Calculated properties

[PBE] CuAsH4 [Cmmm, orthorhombic]: computed band gap = 0.00 eV
[PBEsol] Co3RuGeSi3 [R3, rhombohedral]: lattice constant a = 6.353 Å, lattice constant c = 7.933 Å, density = 7.810 g/cm³, mean distance to the nearest neighbour = 2.330 Å, shortest distance from Si to its first shell of neighbours = 2.318 Å, longest distance from Si to its first shell of neighbours = 2.879 Å
[PBEsol] CdZn3Se2Te2 [Pm]: volume = 26.6 Å³ per atom
[GW (G0W0 from PBE)] 3C-SiC [F-43m]: computed smallest direct gap = 5.631 eV [lab value: smallest direct gap 6.0 eV (3C, 298 K)]